{"compound": "La₃In", "space_group": "P6₃/mmc", "method": "r2SCAN meta-GGA", "reflectance (λ = 450 nm) [%]": 58, "reflectance (λ = 550 nm) [%]": 63, "reflectance (λ = 633 nm) [%]": 65, "reflectance (λ = 650 nm) [%]": 65}
{"compound": "RbPtSi", "space_group": "Cmce", "method": "r2SCAN meta-GGA", "reflectance (λ = 450 nm) [%]": 38, "reflectance (λ = 550 nm) [%]": 45, "reflectance (λ = 633 nm) [%]": 46, "reflectance (λ = 650 nm) [%]": 44}
{"compound": "PtAu2In4", "space_group": "P-1", "method": "r2SCAN meta-GGA", "reflectance (λ = 450 nm) [%]": 67, "reflectance (λ = 550 nm) [%]": 70, "reflectance (λ = 633 nm) [%]": 69, "reflectance (λ = 650 nm) [%]": 69}
{"compound": "Ba₂Ag₃Sn₅", "space_group": "P4̄m2", "method": "r2SCAN meta-GGA", "reflectance (λ = 450 nm) [%]": 59, "reflectance (λ = 550 nm) [%]": 59, "reflectance (λ = 633 nm) [%]": 60, "reflectance (λ = 650 nm) [%]": 60}